{"formula": "N2NbY", "sg": "Pnma", "case": "(110)-oriented surface", "xc": "r2SCAN", "work function [eV]": 3.14}
{"formula": "ZrTi3", "sg": "P63/mmc", "case": "(11-20) surface", "xc": "r2SCAN", "work function [eV]": 3.41}